Simulation summary

Crystal	Space group	System	Functional	Remark	Result	expt.
Al2InP3	P3m1	-	DFT-PBE	-	length of lattice vector a 3.996 Å; unit-cell parameter c 9.806 Å; ρ 3.204 g/cm³; mean nearest-neighbour (NN) spacing 2.408 Å; minimum distance from In to its nearest neighbors 2.508 Å; longest In bond length in the first coordination shell 2.571 Å	-
InAuAgPd3	P3m1	-	DFT-PBEsol	-	electronic density of states near the Fermi level (within about 0.2 eV) 0.365 states/eV per atom	-
PdLi2Br4	P4/mmm	-	RPBE	doubtful	reciprocal of the direction-averaged inverse hole effective mass 2.081 m_e	-
tetragonal WSi2	-	uniaxial [100] strain of -0.75%	DFT-PBEsol	-	electronic density of states near the Fermi level (within about 0.2 eV) 0.091 states/eV per atom	-
Pb2SbNbO6	Amm2	biaxially strained by +2.4% in the (001) plane, cell otherwise fixed	DFT-PBEsol	-	average electron effective mass 0.56 m_e	-
Sn2Cd3Pt3	Pmm2	-	revPBE	-	electronic density of states near the Fermi level (within about 0.2 eV) 0.368 states/eV per atom	-
NaTe2O6	Fd-3m	-	DFT-r2SCAN	-	volume 15.4 A^3/atom	-
FeMnIn2O6	P-6m2	sheared by +3.38% between the [0001] and [1-100] axes	CHGNet 0.3.0 (machine-learned potential)	-	E(ε) − E(0) 2.584 meV per atom; shear stress 1.993 GPa	-
InGaAlN3	P3m1	-	DFT-PBE	doubtful	reciprocal of the direction-averaged inverse hole effective mass 0.358 m_e	-
Ru4Ge3C	R3	+1.5% uniaxial strain along [0001], other dimensions held	revTPSS	-	E(ε) − E(0) 3.325 meV per atom; longitudinal stress in uniaxial tension (+) or compression (−) 5.321 GPa	-
AuNaBr2	R-3m	-	DFT-PBEsol	-	reciprocal of the direction-averaged inverse hole effective mass 0.899 m_e	-
SnSiO4	Cmmm	biaxially strained by +1.5% in the (001) plane	PBEsol+D3(BJ)	-	volume 10.2 A^3/atom	-
Ag8S	F-43m	-	DFT-r2SCAN	-	volume 20.3 A^3/atom	-
BaCO3	C2/m	-	DFT-PBE	-	E_form -2.23 eV per atom	BaCO3 (witherite, Pnma): formation enthalpy -1213 kJ/mol
MnFe3	C2/m	-	MEAM (force field)	without LO-TO splitting	maximum zone-center phonon frequency (no LO-TO splitting) 247 cm⁻¹	-
SnGe3Si2N8	Pm	-	HSE06@PBE	-	calculated E_gap 3.58 eV	-
Sn3Mn5Li4O16	Cm	-	PBE+U	-	calculated k-mesh bandgap (can be wider than the actual bandgap, values under 0.1 eV given as 0) 0.23 eV	-
SnS	-	atomically thin sheet	HSE06@PBE	-	calculated E_gap 1.77 eV	-
InScTe3	P3m1	-	r2SCAN+SOC	-	calculated Eg (direct) 0.795 eV	-
Ga2In3N3As2	Imm2	-	PET-OMAD-S (machine-learned potential)	-	E_form -0.04 eV per atom	-
Ni2HoPrP4	Immm	-	DFT-PBE	-	length of lattice vector a 3.913 Å; unit cell dimension b 7.809 Å; unit-cell parameter c 18.03 Å	-
TlInClBr	P4mm	+2% uniaxial strain along [001]	DFT-PBE	doubtful	average electron effective mass 0.25 m_e	-
NiPtCo2Fe4	C2/m	-	DFT-PBE	-	volume 12.1 A^3/atom	-
Si2C3	I-4m2	-	DFT-r2SCAN	-	volume 9.4 A^3/atom	-
NiPd3Co3Fe7	P4mm	biaxially strained by +3.6% in the (001) plane	DFT-PBE	-	magnetic moment per atom 1.93 Bohr magnetons per atom	-
β-CuCl	-	uniaxial [11-20] strain of -1%	DFT-PBE	-	E(ε) − E(0) 0.199 meV per atom; longitudinal stress in uniaxial tension (+) or compression (−) -0.277 GPa	-
Mo3SnS4Se4	Pmm2	-	r2SCAN+rVV10	-	calculated E_gap 0.00 eV	-
Ge5Si3	P3m1	biaxially strained by +1.5% in the (0001) plane, cell otherwise fixed	DFT-PBE	-	lowest zone-centre optic mode frequency (negative when imaginary) 56.41 cm⁻¹	-
WHfSi4	P2/c	-	DFT-PBEsol	-	ρ 9.059 g/cm³; mean nearest-neighbour (NN) spacing 2.531 Å; length of lattice vector a 4.775 Å; unit cell dimension b 8.705 Å; unit-cell parameter c 4.828 Å; conventional unit-cell parameter β 119.9 degrees	-
In4TeSe2S	P3m1	-	PBE+D3(BJ)	-	lowest zone-centre optic mode frequency (negative when imaginary) 18.62 cm⁻¹	-
Hf2CN	R-3m	+1% biaxial strain in the (0001) plane, other dimensions held	DFT-PBEsol	-	electronic density of states near the Fermi level (within about 0.2 eV) 0.233 states/eV per atom; E(ε) − E(0) 4.637 meV per atom; ⟨σ∥⟩ (tension positive) 6.285 GPa	-
SnTiO2S	Pmm2	-	DFT (LDA)	-	length of lattice vector a 3.764 Å; unit cell dimension b 4.841 Å; ρ 5.195 g/cm³; mean nearest-neighbour (NN) spacing 2.088 Å	-